Calculations on a hafnium substitutional on chromium (Hf_Cr) in TiCr2 (Fd-3m) (sublattice concentration 1/16) with r2SCAN yield a lattice constant a of 6.897 Å, an avg. dopant–NN distance (6 neighbors) of 2.560 Å and a ΔV/V (per-atom volumes) of 3.278 %.
With r2SCAN, we obtain for Ti4AlN3 (P63/mmc) a lattice constant a of 2.980 Å and a lattice parameter c of 23.41 Å. Measurements on it find a = 2.98, c = 23.37 Å (MAX phase).
Calculations on Sn substituting for Al (site 9 of 9) in InAl9Sb10 (P1) (1 in 18) with r2SCAN yield a lattice constant a of 4.417 Å, a unit-cell parameter b of 7.646 Å, a lattice parameter c of 18.16 Å, an avg. dopant–NN distance (4 neighbors) of 2.868 Å and a ΔV/V (per-atom volumes) of 1.240 %.
Calculations on a chlorine substitutional on oxygen (Cl_O) (4-fold site) in ZnVO3 (Cmcm) (sublattice concentration 1/18) with PBEsol yield a lattice constant a of 5.435 Å, a unit-cell parameter b of 10.13 Å, a lattice parameter c of 5.332 Å, an avg. dopant–NN distance (4 neighbors) of 2.443 Å and a ΔV/V (per-atom volumes) of 5.004 %.